Fe2CoNi (R-3m) was studied in PET-OMat-S (machine-learned potential), where its minimum optical phonon frequency ω_min at the Γ point (imaginary modes negative) equals 85.24 1/cm.

Within revPBE, VO₂ (P4₂nm) (remark: not the ground state) is found to have a density of states N(E) averaged over approximately E_F ± 0.4 eV of 0.600 states/eV per atom and a largest single-site spin moment (m_max) of 0.841 μB.